Formula & Symmetry & System & Theory & Remark & Substitutional energy [eV] \\
\hline
rhombohedral B3 Ca3 Li1 Mg1 N6 & #166 & C_N defect, 1-in-12 replacement & DFT-PBEsol & - & 4.3 \\
rhombohedral Al5 As3 P2 & #160 & Si_Al defect (site 3 of 5), 1-in-15 replacement & DFT (LDA) & doubtful: it includes the strain energy of another functional's geometry & 1.8 \\